DFT results

With rev-vdW-DF2, we obtain for decomposition of adsorbed (CH₃)₂NNH₂ to adsorbed N(CH₃)₂ and adsorbed NH₂ on Mo(110) with 10.7 preadsorbed O atoms per nm² (surface cell area 1.12 nm²) (remark: this method missed its lab check on clean surfaces' barriers; the layer has a lower arrangement that the search missed; any barrier to entering the layer is left out) an apparent activation barrier, referenced to the gas-phase reactant of -1.22 eV.
Calculations on the reaction Ir(CH2CHCHCH2)(Cp)* → Ir(CH2CHCHCH2)* + (Cp)* on Ir(111) precovered with 1.9 (Cp) per nm² (1.61 nm² cell) with optB88-vdW//rev-vdW-DF2 (remark: the same calculation in rev-vdW-DF2 missed its lab check on clean surfaces' barriers; the layer has a lower arrangement that the search missed; any barrier to entering the layer is left out; DFT didn't follow the whole path) yield an apparent activation barrier, referenced to the gas-phase reactant of -0.06 eV.